Computed values

1. gaseous VCl3(NHtBu)⁺, singlet, cation of: (tert-butylamido)trichlorovanadium: ωB97X-D3(BJ) (remark: the ion is at best metastable) E_ZPE 3.912 eV
2. gaseous B(iPr)3, name: triisopropylborane: ωB97X-D3(BJ) E_ZPE 7.822 eV
3. gaseous Mn(OH)(hfac), name: (hexafluoroacetylacetonato)(hydroxo)manganese: ωB97X-D3(BJ) E_ZPE 2.181 eV
4. gaseous Cu(nacnac)(OH2)⁻, doublet, in loosely held pieces, anion of: aqua(N,N'-dimethyl-2,4-pentanediiminato)copper: ωB97X-D3(BJ) (remark: the ion is at best metastable) E_ZPE 5.907 eV
5. gaseous Cu(nacnac)(C2H4), name: (N,N'-dimethyl-2,4-pentanediiminato)(ethylene)copper: ωB97X-D3(BJ) E_ZPE 6.797 eV
6. gaseous Nb(tBu)F4⁻, doublet, anion of: (tert-butyl)tetrafluoroniobium: ωB97X-D3(BJ) E_ZPE 3.488 eV
7. gaseous Mn(OH)(Me-amd), name: (N,N'-dimethylacetamidinato)(hydroxo)manganese: ωB97X-D3(BJ) E_ZPE 3.922 eV
8. gaseous ZrH(vinyl)3, name: hydridotrivinylzirconium: ωB97X-D3(BJ) E_ZPE 3.538 eV
9. gaseous MgCp(NEt2)⁺, doublet, cation of: (cyclopentadienyl)(diethylamido)magnesium: ωB97X-D3(BJ) E_ZPE 6.051 eV
10. gaseous SbMe2(OSiMe3)⁺, doublet, cation of: dimethyl(trimethylsiloxo)antimony: ωB97X-D3(BJ) E_ZPE 5.147 eV
11. gaseous CoCp(CO)(OH2)⁻, doublet, in loosely held pieces, anion of: aqua(carbonyl)(cyclopentadienyl)cobalt: ωB97X-D3(BJ) E_ZPE 3.102 eV
12. gaseous Cr(CO)5(PH3)⁻, doublet, in loosely held pieces, anion of: pentacarbonyl(phosphine)chromium: ωB97X-D3(BJ) E_ZPE 1.810 eV